DFT results

Compound & Symmetry & System & experimental value & Functional & Remark & Theoretical band gap [eV] \\
\hline
SrCaU2O8 & R-3m & - & - & PBE0 & - & 4.53 \\
Ba₄Hf₃O₁₀ & I4/mmm & - & - & DD-r2SCANH with spin-orbit coupling & - & 6.17 \\
CdO₃Se & Pnma & - & - & DFT-HSE06 & - & 4.76 \\
HoKSe₂ & R3̄m & - & - & DD-r2SCANH & 4f levels left out & 3.37 \\
In2GeSe & I-42d & - & - & DD-RSH-CAM with spin-orbit coupling & - & 0.45 \\
As₂Se₂Te & P2₁/c & - & As2Se2Te (amorphous): optical gap 1.01 eV (optical absorption edge) & DFT-HSE06 & - & 1.89 \\
HfN₂Zn & Pna2₁ & - & - & G0W0 with spin-orbit coupling & - & 3.71 \\
Sr5Ga6O14 & P21/c & - & - & DFT-r2SCAN & - & 3.70 \\
CuGePS & Pca2₁ & - & - & DFT-HSE06 & - & 1.26 \\
BKLi₂N₂ & I4/mmm & - & - & DFT-HSE06 & - & 4.43 \\
Ca4ZnO5 & R-3m & - & - & DFT-HSE06 & - & 4.90 \\
tetragonal rutile O₂Sn & - & start: HSE06 & band gap 3.7 eV (n-type) & GW (G₀W₀@HSE06) & - & 3.92 \\